1. amorphous InGaO_x (In/Ga = 1/1), Ga atom (neighbours O at 1.80, 1.83, 1.87 and 1.91 Å; nearest metal Ga at 3.07 Å), quenched structure 1, no defects: HSE06 ΔSCF on r²SCAN geometries (remark: not checked against measurements; a learned potential made the glass) ΔBE(Ga 2p) relative to the Ga mean in the defect-free film 0.29 eV
2. InGaZnO₄ in the amorphous state, O atom (bonded to 2 In and 1 Ga; 3.68 Å from the defect) at an O vacancy holding two H (charge +2; as one H on metal and a hydroxyl; the missing O was bonded to 2 In, 1 Ga and 1 Zn; nearest metals Ga at 2.0 Å, In at 2.2 Å, Zn at 2.5 Å, In at 2.5 Å and Zn at 3.2 Å): DFT (r2SCAN) (remark: not checked against measurements; a learned potential made the glass; without the cell's charged background, about 0.2 eV higher per unit of positive charge; with the core hole its sign may differ) initial-state O 1s core-level binding energy shift relative to the O average in the defect-free film -0.08 eV, O 1s binding energy shift in the initial-state approximation, relative to the same atom without the defect 0.08 eV
3. C11b MoSi₂ with S substituted on Mo sites at the (112)[1-10] symmetric tilt grain boundary, most open Mo substitutional site, solute coverage 1/0.82 nm⁻²: DFT (r2SCAN) (remark: not checked against measurements; the solute relaxes over 1 Å off that site) segregation energy from substitutional solution in the MoSi₂ bulk (negative when the solute is bound) -2.14 eV
4. elementary step Al(CH₃)₂* + TaCl₅* → Al(CH₃)₂Cl* + TaCl₄* on Al-terminated Al₃Ta(110): harmonic transition-state theory on r²SCAN+rVV10//rev-vdW-DF2 (remark: the same calculation in rev-vdW-DF2 missed its lab check on barriers; the program warned about an electronic state) log10 of the reverse rate constant in s⁻¹ at 300 °C, per site at unit coverages -1.3
5. bond-breaking step CH₃OH* → CH₂OH* + hydrogen adatom on rhodium (111) with a preadsorbed CO density of 9.9 nm⁻², A = 1.01 nm²: r²SCAN+rVV10//rev-vdW-DF2 (remark: the same calculation in rev-vdW-DF2 missed its lab check on clean surfaces' barriers; the barrier may be too high, as the path starts above the reactants' lowest state; the slab's lower magnetic state isn't used) activation barrier relative to the adsorbed reactant 1.04 eV, reverse activation energy relative to the separately adsorbed products 0.49 eV, ΔΔE_TS (covered − clean, each vs. gas phase) 0.23 eV
6. the gas-phase ion-pair formation e⁻ + W(CO)5(CNMe) → W(CO)4(CNMe)⁻ + CO⁺ + e⁻, CNMe: methyl isocyanide: PBE0-D3(BJ)//ωB97X-D3(BJ) (remark: not checked against measurements) thermochemical threshold at 0 K 14.25 eV
7. C in Fd-3m, Ga on C's site, net spin 2 μB at charge +1 and 1 μB at charge 0: DD-r²SCAN + one-dimensional multiphonon theory with HSE06 coupling (remark: from an extrapolated curve; such values missed their lab check badly, and real capture can be far faster) direct multiphonon hole capture cross-section at 300 K, charge state 0 2.9e-14 cm²
8. vanadium(III) chloride (VCl₃) in No. 148: r²SCAN+rVV10//rev-vdW-DF2 (remark: not checked against measurements; has imaginary modes; open d shells are described poorly without a U) E_f -1.7 eV atom⁻¹; vs measured: formation enthalpy -580.7 kJ/mol, or -1.505 eV/atom (298 K)
9. gas-phase ion-pair formation e⁻ + GaMe(dmae) → GaMe⁺ + dmae⁻ + e⁻, dmae: 2-dimethylaminoethoxo: ωB97M-V//ωB97X-D3(BJ) (remark: not checked against measurements) thermochemical threshold at 0 K 8.84 eV
10. an isolated pair of neutral Be atoms, lowest electronic state found, relative to the separate atoms: scalar-relativistic CCSD(T) (remark: not checked against measurements) potential energy of interaction with the atoms 0.25 Å apart 331.0 eV, potential energy of interaction with the atoms 0.3 Å apart 230.2 eV, potential energy of interaction with the atoms 0.35 Å apart 164.2 eV, potential energy of interaction with the atoms 0.4 Å apart 119.9 eV, potential energy of interaction with the atoms 0.45 Å apart 89.67 eV, potential energy of interaction with the atoms 0.5 Å apart 68.68 eV
11. ordered In₀.₁₂₅Al₀.₈₇₅N in No. 8, interstitial Co, ordered alloy: G0W0@r²SCAN + r²SCAN relaxation energies (remark: a lower state may be missing; less sure for a partly filled d or f shell; the host's gap may be too narrow; not converged with the cell's size; not checked against measurements) E(0/-1) - E_VBM 4.53 eV
12. gas-phase dissociative ionization e⁻ + ZnMe(NMe2) → ZnMe⁺ + NMe2 + 2 e⁻: PBE0-D3(BJ)//ωB97X-D3(BJ) (remark: not checked against measurements) thermochemical threshold at 0 K 10.10 eV
13. Al in Fm-3m, Zn on Al's site: LAK + defect scattering theory Δρ0/c in the dilute limit 0.261 μΩ cm per at.%
14. gas-phase electron-impact dissociative ionization TaOI + e⁻ → O⁺ + TaI + 2e⁻: r²SCAN-D4//ωB97X-D3(BJ) (remark: not checked against measurements; a ground state's spin is unsure) thermochemical threshold at 0 K 22.11 eV
15. titanium disilicide (TiSi₂) in No. 70, interstitial N, lowest-energy site, N coordinated by 2 Si and 1 Ti, N from NH₃ with H₂ as by-product: r²SCAN+rVV10 on rescaled r²SCAN geometries (remark: not checked against measurements) heat of solution without zero-point correction 1.47 eV, energy of dissolution (r2SCAN ZPVE included) 1.06 eV
16. silicon carbodiimide nitride (Si₂CN₄) in No. 41, interstitial Mg: DD-RSH-CAM closest magnesium–nitrogen distance, charge state +2 2.13 Å, closest magnesium–nitrogen distance, charge state +1 2.03 Å